First-principles data

Task: estimate the DFT-r2SCAN result for EuB2O4Cl (P-1, no. 2).
Answer: formation energy per atom -2.69 eV per atom

Task: estimate the r2SCAN+U result for the lithium barium cerium oxide LiBaCeO3 (Cmcm, no. 63).
Answer: formation energy per atom -3.03 eV per atom

Task: estimate the r2SCAN+rVV10 result for the sodium actinium neptunium telluride Na3AcNp2Te6 (C2/m, no. 12).
Answer: formation energy per atom -1.44 eV per atom

Task: estimate the DFT-r2SCAN result for intermetallic Ca4Pd (I4_1/amd, no. 141).
Answer: formation energy per atom -0.32 eV per atom

Task: estimate the DFT-r2SCAN result for intermetallic Zr2Mn3Ga (R-3m, no. 166).
Answer: formation energy per atom -0.30 eV per atom

Q: What does DFT-r2SCAN give for Ag(OH)F (P2_12_12_1, no. 19)?
A: The formation energy per atom is -0.97 eV per atom.

Task: estimate the DFT-r2SCAN result for intermetallic Ti4Rh2In5 (P2/m, no. 10).
Answer: formation energy per atom -0.45 eV per atom

Q: What does DFT-r2SCAN give for Cu2Au2Si (Fmm2)?
A: The formation energy per atom is 0.01 eV per atom.